* Y₃Al (111) surface (space group Pm3̄m), 5.4 Å film: DFT (PBEsol) specific surface energy 1.12 J/m²
* LiMgN (110) surface (space group F4̄3m), 7.0 Å film: MACE-MPA-0 (machine-learned potential) specific surface energy 1.22 J/m²
* MgSc2Au2 (space group P4/mbm), (100) surface, 15.3 Å film: DFT (PBEsol) specific surface energy 1.54 J/m²
* Ag2ClBr (space group Fmm2), (010) surface, 11.8 Å film: DFT (r2SCAN) specific surface energy 0.09 J/m²
* CaSn₄Se₆ (100) surface (space group Cmm2), 8.7 Å film: DFT (r2SCAN) (remark: doubtful: it includes the strain energy of another functional's geometry) specific surface energy 0.25 J/m²
* Ba3Mg2 (space group P4/mmm), (101) surface, 8.4 Å film: hybrid DFT (HSE06) (remark: doubtful: it includes the strain energy of another functional's geometry) specific surface energy 0.45 J/m²
* BeCdSSe (112̄0) surface (space group P3m1), 17.1 Å film: DFT (PBEsol) specific surface energy -0.03 J/m²
* Ti₂W₂CN (100) surface (space group I4̄m2), 8.4 Å film: PET-OMAD-S (machine-learned potential) specific surface energy 2.27 J/m²
* Ti3Ir2In3 (space group P-62m), (10-10) surface, 6.3 Å film: DFT (r2SCAN) specific surface energy 1.94 J/m²
* SrSnF₆ (001) surface (space group Fm3̄m), 8.7 Å film: DFT (r2SCAN) specific surface energy 0.30 J/m²
* Ce₂N₂Se (112̄0) surface (space group P3̄m1), 7.8 Å film: DFT (PBEsol) specific surface energy 1.06 J/m²
* SrYZn₂Ga₂ (112̄0) surface (space group P3̄m1), 6.7 Å film: DFT (PBEsol) specific surface energy 1.27 J/m²
* Cd₄ZnS₄Te (100) surface (space group I4̄m2), 6.2 Å film: DFT (r2SCAN) (remark: doubtful: the cells may differ in a second way, such as a distortion that only some of them made, so their differences needn't come from the stated change) specific surface energy 0.43 J/m²
* Cu₂InAlS₂Se₂ (100) surface (space group C2), 13.8 Å film: DFT-LDA (remark: doubtful: it includes the strain energy of another functional's geometry) specific surface energy 1.01 J/m²
* Ta3MoSi2 (space group Fmm2), (110) surface, 4.3 Å film: HSE12s+SOC (remark: doubtful: it includes the strain energy of another functional's geometry) specific surface energy 2.48 J/m²
* CoNiCu₆ (112̄0) surface (space group R3m), 5.0 Å film: PET-OMat-S (machine-learned potential) specific surface energy 1.86 J/m²
* Co₄Ga₃Al (110) surface (space group P4/mmm), 6.0 Å film: SevenNet-0 (machine-learned potential) specific surface energy 1.64 J/m²
* MoCo5Pt6 (space group Immm), (001) surface, 17.0 Å film: EAM (force field) specific surface energy 2.42 J/m²
* K2CdSbH (space group P21/m), (100) surface, 21.2 Å film: hybrid DFT (HSE06) specific surface energy 0.14 J/m²
* LiGaSi2O6 (space group C2/c), (001) surface, 5.0 Å film: HISS (remark: doubtful: it includes the strain energy of another functional's geometry) specific surface energy 1.48 J/m²
* Nb₄Ru (110) surface (space group C2/m), 12.7 Å film: hybrid DFT (HSE06) (remark: doubtful: it includes the strain energy of another functional's geometry) specific surface energy 2.79 J/m²
* DyWB₄ (010) surface (space group Pbam), 11.6 Å film: DFT (PBEsol) specific surface energy 2.86 J/m²
* PdPtSb₂ (101̄0) surface (space group P3̄m1), 14.3 Å film: DFT (r2SCAN) specific surface energy 0.67 J/m²
* SrAu₅Zn (100) surface (space group I4̄m2), 7.1 Å film: DFT (r2SCAN) specific surface energy 0.87 J/m²
* Fe₄PdNi₅ (110) surface (space group Pmmm), 6.1 Å film: HSE03 (remark: doubtful: it includes the strain energy of another functional's geometry) specific surface energy 1.80 J/m²
* Pt₃Au (110) surface (space group Pmmm), 6.9 Å film: DFT (PBEsol) specific surface energy 1.64 J/m²
* BaLaAgS₃ (010) surface (space group P2₁/m), 8.5 Å film: BLYP (remark: doubtful: it includes the strain energy of another functional's geometry) specific surface energy 0.60 J/m²
* RhAuCu₂ (110) surface (space group P4/mmm), 3.9 Å film: TM (remark: doubtful: it includes the strain energy of another functional's geometry) specific surface energy 2.09 J/m²
* TiW₂NbO₈ (010) surface (space group Imm2), 3.4 Å film: DFT (PBEsol) specific surface energy 1.23 J/m²
* Ir3CuZn4 (space group I4/mmm), (100) surface, 10.5 Å film: hybrid DFT (HSE06) (remark: doubtful: it includes the strain energy of another functional's geometry) specific surface energy 1.77 J/m²
* CaZnSn (space group F-43m), (110) surface, 11.7 Å film: DFT (PBEsol) specific surface energy 0.92 J/m²
* Hf₂MoZn₂ (100) surface (space group Cmmm), 7.3 Å film: DFT (PBEsol) specific surface energy 2.05 J/m²